First-principles data

- reaction SiH3(NH2)(g) + e⁻ → SiH2(NH2)⁻(g) + H(g): B2GP-PLYP-D3(BJ)//ωB97X-D3(BJ) (remark: not checked against measurements) thermochemical threshold Eth(0 K) 2.92 eV
- H2O on fluorinated α-Al2O3(0001), terminal F density 5.1 nm⁻², bridging F density 5.1 nm⁻², molecular adsorbate, areal density 0.73 nm⁻²: rev-vdW-DF2//r2SCAN+rVV10 (remark: not checked against measurements; a bond of the surface opens) binding energy to the surface (negative if bound) -1.27 eV
- a (001) superlattice of perovskite SrTiO3 and BaZrO3, 1 and 1 cation planes in turn, stress-free: r2SCAN+rVV10 (remark: not checked against measurements) excess energy over a mechanical mixture of 0.5 perovskite SrTiO3 and 0.5 perovskite BaZrO3 150.9 meV per formula unit
- gaseous IrH(CO), name: carbonylhydridoiridium: ωB97X-D3(BJ) E_ZPE 0.427 eV
- Ir(111) with a quarter monolayer of O adsorbed at fcc hollows in a (2×2) pattern, F atom (bonded to C) of intact adsorbed CF, surface concentration Γ = 0.98 nm⁻²: PBEsol ΔSCF on r2SCAN+rVV10 geometries (remark: its lab check passed, but had no case like this; at best metastable, as a reacted form is lower; a bond of the surface opens) EB(F 1s) (EF = 0, calibrated to one experimental line) 686.09 eV
- low-density a-InGaZnO4 (ρ = 4.75 g/cm³), O atom (bonded to 1 In and 2 Ga at 1.84 to 2.18 Å), melt-quench model no. 2, without defects: r2SCAN with semicore states (remark: such values missed their lab check; a learned potential made the glass) C_Q(¹⁷O) 4.10 MHz
- uncovered (110) face of tungsten, F atom (bonded to 3 W of the surface; one of 2 alike) of reacted SF6 (split into FS (on W) and 5 × F (on W)), surface concentration Γ = 0.88 nm⁻²: r2SCAN ΔSCF on r2SCAN+rVV10 geometries (remark: its lab check passed, but had no case like this; other products may be lower) EB(F 1s) (EF = 0, calibrated to one experimental line) 684.64 eV
- the gas-phase reaction ReBr(CO)5 → ReBr(CO)4 + CO: CCSD(T)//PBE0-D3(BJ) (remark: not checked against measurements) BDE_298 124.5 kJ mol⁻¹
- ZrO2 (polar orthorhombic Pca2₁) doped with Lu on 18.8% of the cation sublattice and charge-balanced by vacancies on 4.69% of O sites, stress-free, Zr26Lu6O61 SQS supercell, one configuration: DFT-PBEsol (remark: not checked against measurements; the polar phase is strongly distorted) Hill bulk modulus, BH 190 GPa, modulus of rigidity (Hill average) 81 GPa
- AlCp adsorbed on Al/Ni-terminated NiAl(110): optB88-vdW//rev-vdW-DF2 (remark: the same calculation in rev-vdW-DF2 missed its lab check on binding energies) Gibbs free energy change on adsorption (harmonic) at 200 °C and 10 Pa -1.05 eV, Gibbs free energy change on adsorption (harmonic) at 300 °C and 10 Pa -0.81 eV, Gibbs free energy change on adsorption (harmonic) at 400 °C and 10 Pa -0.57 eV
- gas-phase reaction Co(CO)2(NO)(OH2) → Co(CO)(NO)(OH2) + CO: a collision-limit estimate on ωB97M-V//PBE0-D3(BJ) (remark: not checked against measurements; the functionals disagree widely; spin-contaminated) upper bound on log10(k∞/s⁻¹) at 200 °C 7.3, upper bound on log10(k∞/s⁻¹) at 300 °C 9.2, upper bound on log10(k∞/s⁻¹) at 400 °C 10.5
- amorphous SiO2 with 4.1 OH per nm², TiCl4 adsorbed on a full inhibitor layer of bis(dimethylamino)dimethylsilane (bound by SiMe2(NMe2)2 + H* → SiC4H12N* + C2H7N; 2.1 per nm²), less one molecule per cell,, 1.45 nm² cell: HSE06-D3(BJ)//r2SCAN+rVV10 (remark: not checked against measurements; one patch of a glass that a learned potential made; the reference layer relaxed to a lower form; the slab has a lower form) adsorption energy for molecular (undissociated) adsorption, negative if favourable -0.58 eV